Ga3InSe4 (Pnma) / r2SCAN+rVV10 / shear modulus: 19 GPa / tensile modulus: 47 GPa
N3Sc4 (C2/m) / DFT-r2SCAN / shear modulus: 113 GPa / tensile modulus: 272 GPa
Cd3Zn2TeSe4 (Imm2) / r2SCAN+rVV10 / shear modulus: 19 GPa / tensile modulus: 51 GPa
Be3NiTa2 (R-3m) / DFT-r2SCAN / shear modulus: 115 GPa / tensile modulus: 287 GPa
AlCa2GaLi2N4 (P21) / r2SCAN+rVV10 / shear modulus: 97 GPa / tensile modulus: 228 GPa
Pb3Se4Sr (Pm-3m) / r2SCAN+rVV10 / shear modulus: 29 GPa / tensile modulus: 73 GPa
VO2F (C2/m) / r2SCAN+U+rVV10 / shear modulus: 27 GPa / tensile modulus: 65 GPa
CrMg2O8Ta2 (P-1) / r2SCAN+U / shear modulus: 62 GPa / tensile modulus: 160 GPa
Na4NiO3 (Cc) / r2SCAN+U / shear modulus: 24 GPa / tensile modulus: 62 GPa
Ti3PtN (Pm-3m) / DFT-r2SCAN / shear modulus: 113 GPa / tensile modulus: 289 GPa
BaLa2MnS4Se (I4/mcm) / DFT-r2SCAN / shear modulus: 31 GPa / tensile modulus: 78 GPa
GaK2NaSb2 (Ibam) / r2SCAN+rVV10 / shear modulus: 12 GPa / tensile modulus: 31 GPa